Q: What does r2SCAN+rVV10 give for the tetragonal AgBr4Cl2Cs2Ga (213) surface [I4/mmm]?
A: The surface formation energy is 0.25 J/m^2.

Task: estimate the r2SCAN+rVV10 result for rhombohedral Bi3Sb6Te [R3m].
Answer: total magnetic moment per atom 0.00 μ_B/atom